Simulation summary

## MgCu2O4 (I41/a), T = 600 K
r2SCAN meta-GGA results
cubic forces at classical thermal displacements percent of harmonic: 20
four phonon percent of heat carrying phonons scattering: 21
tunnelling percent of conductivity: 22

## PtGeS3 (C2/m), T = 600 K
r²SCAN+rVV10 results
cubic forces at classical thermal displacements percent of harmonic: 22
four phonon percent of heat carrying phonons scattering: 19
tunnelling percent of conductivity: 1

## copper germanium sulfide (Cu2GeS3) (Cmc21), T = 300 K
r2SCAN meta-GGA results
cubic forces at classical thermal displacements percent of harmonic: 21
four phonon percent of heat carrying phonons scattering: 14
tunnelling percent of conductivity: 2

## Ba2SeS (Pmmn), T = 600 K
r²SCAN+rVV10 results
cubic forces at classical thermal displacements percent of harmonic: 28
four phonon percent of heat carrying phonons scattering: 14
tunnelling percent of conductivity: 7

## La2Te4SeS (Amm2), T = 600 K
r²SCAN+rVV10 results
cubic forces at classical thermal displacements percent of harmonic: 26
four phonon percent of heat carrying phonons scattering: 19
tunnelling percent of conductivity: 12

## Ni3PtSi4 (P21/m), at 600 K
r2SCAN meta-GGA results
cubic forces at classical thermal displacements percent of harmonic: 26
four phonon percent of heat carrying phonons scattering: 6
tunnelling percent of conductivity: 9

## CoBa2TeO6 (Fm-3m), T = 300 K
r²SCAN+U results
cubic forces at classical thermal displacements percent of harmonic: 18
four phonon percent of heat carrying phonons scattering: 10
tunnelling percent of conductivity: 4

## orthorhombic yttrium fluoride (Pnma), T = 600 K
r2SCAN meta-GGA results
cubic forces at classical thermal displacements percent of harmonic: 21
four phonon percent of heat carrying phonons scattering: 12
tunnelling percent of conductivity: 29

## InAgGeSe4 (I-4), T = 600 K
r²SCAN+rVV10 results
cubic forces at classical thermal displacements percent of harmonic: 28
four phonon percent of heat carrying phonons scattering: 31
tunnelling percent of conductivity: 14

## In3Ni2 (P-3m1), T = 600 K
r2SCAN meta-GGA results
cubic forces at classical thermal displacements percent of harmonic: 28
four phonon percent of heat carrying phonons scattering: 13
tunnelling percent of conductivity: 13

## SnKSb (P63mc), T = 300 K
r²SCAN+rVV10 results
cubic forces at classical thermal displacements percent of harmonic: 21
four phonon percent of heat carrying phonons scattering: 17
tunnelling percent of conductivity: 3

## Al2TeS2 (I41md), T = 300 K
r²SCAN+rVV10 results
cubic forces at classical thermal displacements percent of harmonic: 17
four phonon percent of heat carrying phonons scattering: 7
tunnelling percent of conductivity: 2

## Li3GdB2O6 (P21/c), T = 600 K
r2SCAN meta-GGA results
cubic forces at classical thermal displacements percent of harmonic: 20
four phonon percent of heat carrying phonons scattering: 10
tunnelling percent of conductivity: 36

## AlCuGeS4 (I-4), T = 600 K
r2SCAN meta-GGA results
cubic forces at classical thermal displacements percent of harmonic: 25
four phonon percent of heat carrying phonons scattering: 19
tunnelling percent of conductivity: 3

## BaCoNb2O8 (P-1), at 600 K
r²SCAN+U results
cubic forces at classical thermal displacements percent of harmonic: 21
four phonon percent of heat carrying phonons scattering: 24
tunnelling percent of conductivity: 38

## VCl3 (P-1), at 600 K
r²SCAN+U+rVV10 results
cubic forces at classical thermal displacements percent of harmonic: 27
four phonon percent of heat carrying phonons scattering: 17
tunnelling percent of conductivity: 11

## Bi2Sn2Te5 (P-3m1), at 300 K
r²SCAN+rVV10 results
cubic forces at classical thermal displacements percent of harmonic: 23
four phonon percent of heat carrying phonons scattering: 12
tunnelling percent of conductivity: 20

## MgLa4Si3O13 (P63), T = 600 K
r2SCAN meta-GGA results
cubic forces at classical thermal displacements percent of harmonic: 20
four phonon percent of heat carrying phonons scattering: 17
tunnelling percent of conductivity: 59

## TaScSr2O6 (P21/c), T = 600 K
r2SCAN meta-GGA results
cubic forces at classical thermal displacements percent of harmonic: 20
four phonon percent of heat carrying phonons scattering: 19
tunnelling percent of conductivity: 38

## ZrBa2Te2S2 (I4/mmm), T = 600 K
r²SCAN+rVV10 results
cubic forces at classical thermal displacements percent of harmonic: 25
four phonon percent of heat carrying phonons scattering: 21
tunnelling percent of conductivity: 16

## HfGeS4 (Cmc21), at 600 K
r²SCAN+rVV10 results
cubic forces at classical thermal displacements percent of harmonic: 23
four phonon percent of heat carrying phonons scattering: 10
tunnelling percent of conductivity: 3

## ZnMnSn2O6 (R3), at 300 K
r²SCAN+U results
cubic forces at classical thermal displacements percent of harmonic: 15
four phonon percent of heat carrying phonons scattering: 10
tunnelling percent of conductivity: 5

## TaSrO3 (Pnma), T = 300 K
r2SCAN meta-GGA results
cubic forces at classical thermal displacements percent of harmonic: 14
four phonon percent of heat carrying phonons scattering: 17
tunnelling percent of conductivity: 9

## RuPSe (P21/c), T = 600 K
r2SCAN meta-GGA results
cubic forces at classical thermal displacements percent of harmonic: 16
four phonon percent of heat carrying phonons scattering: 4
tunnelling percent of conductivity: 1

## Ca4SbNTe (Cmcm), T = 300 K
r²SCAN+rVV10 results
cubic forces at classical thermal displacements percent of harmonic: 16
four phonon percent of heat carrying phonons scattering: 7
tunnelling percent of conductivity: 5

## half-Heusler ScAuSn (F-43m), at 600 K
r2SCAN meta-GGA results
cubic forces at classical thermal displacements percent of harmonic: 23
four phonon percent of heat carrying phonons scattering: 9
tunnelling percent of conductivity: 1

## TaCu3Te3S (R3m), T = 300 K
r²SCAN+rVV10 results
cubic forces at classical thermal displacements percent of harmonic: 18
four phonon percent of heat carrying phonons scattering: 8
tunnelling percent of conductivity: 1

## Ca5Ga2N4 (Cmce), at 300 K
r2SCAN meta-GGA results
cubic forces at classical thermal displacements percent of harmonic: 20
four phonon percent of heat carrying phonons scattering: 6
tunnelling percent of conductivity: 6

## SnMgAg2S4 (I-4), T = 300 K
r2SCAN meta-GGA results
cubic forces at classical thermal displacements percent of harmonic: 23
four phonon percent of heat carrying phonons scattering: 34
tunnelling percent of conductivity: 16

## Zn5TeSe4 (R3m), T = 300 K
r2SCAN meta-GGA results
cubic forces at classical thermal displacements percent of harmonic: 22
four phonon percent of heat carrying phonons scattering: 15
tunnelling percent of conductivity: 1

## CaAlO4B (Ccc2), T = 600 K
r2SCAN meta-GGA results
cubic forces at classical thermal displacements percent of harmonic: 19
four phonon percent of heat carrying phonons scattering: 24
tunnelling percent of conductivity: 32

## InSe (Pnnm), at 300 K
r²SCAN+rVV10 results
cubic forces at classical thermal displacements percent of harmonic: 20
four phonon percent of heat carrying phonons scattering: 8
tunnelling percent of conductivity: 2